Simulation summary

formula  system  method  remark  IE of occupied level 1, numbered from the top with degenerate levels merged [eV]  IE of occupied level 2, numbered from the top with degenerate levels merged [eV]  IE of occupied level 3, numbered from the top with degenerate levels merged [eV]  IE of occupied level 4, numbered from the top with degenerate levels merged [eV]  IE of occupied level 5, numbered from the top with degenerate levels merged [eV]  IE of occupied level 6, numbered from the top with degenerate levels merged [eV]
gaseous RuCl2(OH)  name: dichloro(hydroxo)ruthenium  G0W0@ωB97X-D3(BJ)//ωB97X-D3(BJ)  not checked against measurements; a ground state's spin is unsure  9.6  10.4  10.6  11.2  11.3  11.8
gaseous TaH2F3  name: trifluorodihydridotantalum  G0W0@ωB97X-D3(BJ)//ωB97X-D3(BJ)  not checked against measurements  12.0  13.4  15.5  15.7  16.2  16.5